Simulation summary

crystal  symmetry  method  refractive index n (PBEsol)  birefringence Δn calculated with PBEsol
TlCrCl₃  No. 15  PBEsol, on the structure from r2SCAN+U, of the electrons alone  2.186  0.287
CsCuO  Cmcm  PBEsol, on the structure from HSE06, of the electrons alone  1.963  0.465